r2SCAN meta-GGA run on Li2HfO3 (space group C2/c), (131) surface finished: E_surf = 1.05 J m-2